An O atom (of a hydroxyl; neighbours In at 2.21 Å (which has 6 O), In at 2.30 Å (5 O), In at 2.37 Å (6 O); H at 0.970 Å; 0.97 Å from the defect) at interstitial H (charge +1; as a hydroxyl; nearest metals In at 2.6 Å, In at 2.6 Å, In at 2.9 Å, In at 3.4 Å and In at 3.5 Å) in amorphous indium zinc oxide with an atomic In:Zn ratio of 2:1 was studied in LAK ΔSCF on r²SCAN geometries (remark: a learned potential made the glass; without the cell's charged background, about 0.2 eV higher per unit of positive charge), where its ΔEB(O 1s) with respect to the pristine-film O average equals 2.02 eV.
Within r²SCAN ΔSCF, an O atom (neighbours Zn at 1.90 Å (which has 4 O), Zn at 1.96 Å (4 O), Zn at 1.98 Å (3 O), Zn at 2.01 Å (4 O); H at 2.27 Å; 2.27 Å from the defect) at interstitial H (charge -1; as H on metal; nearest metals Zn at 1.6 Å, Zn at 1.7 Å, Zn at 2.4 Å, Zn at 2.5 Å and In at 3.1 Å) in amorphous indium zinc oxide with an atomic In:Zn ratio of 1:5 (remark: not checked against measurements; a learned potential made the glass; usually not the lowest form at this charge; without the cell's charged background, about 0.2 eV higher per unit of positive charge) is found to have a ΔEB(O 1s) with respect to the pristine-film O average of 0.12 eV.
O substituting for C paired with S substituting for C (O_{C}–S_{C}) in 4H-silicon carbide (P6_3mc) (4H polytype, charge +2, on the C site with 4 Si at 1.89 Å, atom: O with 3 Si at 1.76 to 1.95 Å, part of the defect) was studied in r²SCAN ΔSCF (remark: such values missed their lab check), where its ΔEB(O 1s) relative to O_C (q = +2) equals -1.08 eV, its O 1s BE shift due to initial-state effects, relative to the O-on-C defect at q = +2 equals -1.49 eV and its core-hole screening contribution to the O 1s binding-energy shift with respect to substitutional O_C with charge +2 equals 0.41 eV.
An O atom (neighbours Zn at 1.84 Å (which has 3 O), Zn at 1.89 Å (4 O), In at 2.07 Å (5 O); 2.65 Å from the defect) at an O vacancy (charge 0; the missing O was bonded to 3 In and 1 Zn; nearest metals In at 1.8 Å, In at 2.1 Å, Zn at 2.4 Å, In at 2.4 Å and Ga at 2.9 Å) in non-crystalline In–Ga–Zn oxide with [In]:[Ga]:[Zn] = 3:1:1 was studied in HSE06 ΔSCF on r²SCAN geometries (remark: not checked against measurements; a learned potential made the glass), where its ΔEB(O 1s) with respect to the pristine-film O average equals 0.51 eV.
An O atom (bonded to 1 H at 0.97 Å and 2 Hf at 2.15 to 2.26 Å; bonded to the added H; 4.7 Å into the amorphous HfO2 from the SiO2/HfO2 interface nearest the channel's lower face) at interstitial H (charge +1; 5.2 Å into the amorphous HfO2 from the SiO2/HfO2 interface nearest the channel's lower face) in a stack of HfO2/SiO2 bilayer on (110) silicon was studied in r²SCAN ΔSCF on HSE06 geometries (remark: atoms' shifts narrowly missed their lab check; one small model of the interface; includes a wider rearrangement of the stack), where its O 1s chemical shift relative to the same atom in the absence of the defect equals 1.32 eV.
An O atom (neighbours In at 2.06 Å (which has 5 O), Zn at 2.10 Å (4 O), Zn at 2.15 Å (5 O), In at 2.29 Å (5 O); 2.8 Å from the defect) at an O vacancy (charge +2; the missing O was bonded to 2 In and 1 Zn; nearest metals Zn at 2.3 Å, In at 2.5 Å, In at 2.9 Å, Zn at 3.2 Å and In at 3.2 Å) in amorphous indium zinc oxide with an atomic In:Zn ratio of 5:1 was studied in LAK ΔSCF on r²SCAN geometries (remark: not checked against measurements; a learned potential made the glass; without the cell's charged background, about 0.2 eV higher per unit of positive charge), where its ΔEB(O 1s) with respect to the pristine-film O average equals 0.23 eV.
An O atom (in H3O2Si; bonded to O and Si) of the adsorbed product of the step O-SiH3* + H2O2 → O-SiH2(OOH)* + H2 (earlier: SiH3(NiPr2) binds at O-H and loses NiPr2 as HNiPr2) on α-cristobalite SiO2(101) surface with 4.9 single silanol groups per nm² (coverage 0.61 per nm²) was studied in r²SCAN ΔSCF on r²SCAN+rVV10 geometries (remark: not checked against measurements; the product may have lower forms; less sure, as electrons probably drifted into a level that the hole pulls down), where its O 1s BE shift (ref. O bound to H and O in H2O2 gas) equals -1.72 eV and its O 1s CLS final-state component relative to gas-phase H2O2 O bound to H and O equals -1.77 eV.
An O atom (bonded to 3 Al of the surface) of reacted Mo(CO)6 (split into C6MoO5 (on Al) and O (on Al)) on bare Al(111) slab (coverage 0.91 per nm²) was studied in PBEsol ΔSCF on r²SCAN+rVV10 geometries (remark: not checked against measurements; other products may be lower), where its core-level shift (CLS) of O 1s, after addition of the surface's pre-adsorption work function, with respect to O bound to C in the free hexacarbonylmolybdenum(0) molecule equals -4.68 eV.